Calculated properties

formula, space group, case, method, remark, result
reaction Ir(MeCp)(chd)(g) + 9/4 CH3OH(g) → Ir(s) + 6 C2H4(g) + 9/4 CO(g), -, "chd: 1,3-cyclohexadiene", optB88-vdW//rev-vdW-DF2, "this method missed its lab check, putting depositions too far uphill", "ΔE_rxn (electronic) 3.64 eV; ΔG_rxn (200 °C, each gas at 1 bar) -0.86 eV; ΔG_rxn (300 °C, each gas at 1 bar) -1.69 eV; ΔG_rxn (400 °C, each gas at 1 bar) -2.52 eV"
tetragonal B2C2Y, No. 127, r2SCAN-relaxed structure, PBEsol + Boltzmann transport with a constant mean free path, the same calculation in r2SCAN missed its lab check, "ordinary low-field Hall coefficient RH for B ∥ a at 295 K (negative for electrons) -3.08 ×10⁻¹⁰ m³/C; RH (ordinary, B → 0, B ∥ c, T = 295 K, negative if electron-like) -1.70 ×10⁻¹⁰ m³/C; direction-averaged initial slope dρ_H/dB of the ordinary Hall resistivity at 295 K (negative if electron-like) -2.62 ×10⁻¹⁰ m³/C"